Simulation summary

orthorhombic zirconium disilicide [Cmcm, orthorhombic], S interstitial migration, at the highest saddle point of the 3D migration path, S with 2 Si and 4 Zr neighbors and host Si off-site, while at the energy minimum S displaces one Si and sits on its site
functional: DFT-r2SCAN
S vibrational energy ħω (lowest of three modes, frozen host lattice): 32 meV
second-lowest of the three local vibrational mode energies of S (host atoms fixed): 35 meV
highest vibrational mode energy ħω of S (host atoms fixed): 49 meV